Calculated properties

tetragonal AgGaTe2 (silver gallium telluride) (space group I-42d) was studied in r²SCANh, where its magnetic moment equals 0.00 μB per atom.
NiGe(001) [Pnma]/BiOF(001) [P4/nmm] was studied in r²SCAN+rVV10 (remark: this method failed a lab check: work of separation), where its work of separation W_sep equals 0.534 J m-2.
Nb(110) [Im-3m]/CaF2(111) [Fm-3m] was studied in r²SCAN+rVV10, where its shortest interatomic distance across the interface equals 2.29 Å and its dipole-induced potential shift at the interface equals 1.75 eV.
Within r²SCAN+rVV10 with HSE06 band edges, the BiPO4(0001) [P3121]/Ge(111) [Fd-3m] heterojunction is found to have a ΔEv (BiPO4 relative to Ge) of -3.38 eV and a ΔEc (BiPO4 relative to Ge) of 1.04 eV.
V3Si(110) [Pm-3n]/SrTiO3(110) [Pm-3m] was studied in r²SCAN+rVV10 (remark: this method failed a lab check: work of separation), where its work of separation W_sep equals 2.55 J m-2.
Within r²SCAN+rVV10, Im-3m Nb(100) on Pm-3m Sr3BiN(100) is found to have a shortest interatomic distance across the interface of 1.99 Å and a dipole-induced potential shift at the interface of 1.83 eV.
Within DFT-r2SCAN, Sc4GaN3 (space group P63/mmc) is found to have a bulk modulus B0 of 151 GPa.
Within r²SCAN+rVV10, Immm LiC(101) on 4H SiC(10-10) is found to have a work of separation W_sep of 1.26 J m-2, a shortest interatomic distance across the interface of 1.38 Å and a dipole-induced potential shift at the interface of -2.06 eV.
Within r²SCAN+rVV10, F-43m GaSb(110) on Pna21 BiInO3(010) is found to have a work of separation W_sep of 1.15 J m-2, a shortest interatomic distance across the interface of 1.89 Å and a dipole-induced potential shift at the interface of 0.454 eV.
Within r²SCAN+rVV10 with HSE06 band edges, the TaVO5(010) [Pnma]/ZrSiO4(100) [I41/amd] heterojunction is found to have a ΔEv (TaVO5 relative to ZrSiO4) of -0.366 eV and a ΔEc (TaVO5 relative to ZrSiO4) of -3.36 eV.
R-3m CuRhO2(01-12) on P42/mnm SnO2(101), fit 2 was studied in r²SCAN+rVV10 with HSE06 band edges, where its ΔEv (CuRhO2 relative to SnO2) equals 1.52 eV and its ΔEc (CuRhO2 relative to SnO2) equals 0.958 eV.
Within r²SCAN+rVV10, RhF3(01-12) [R-3c]/Al2O3(01-12) [R-3c] is found to have a work of separation W_sep of 1.77 J m-2, a shortest interatomic distance across the interface of 1.72 Å and a dipole-induced potential shift at the interface of 2.19 eV.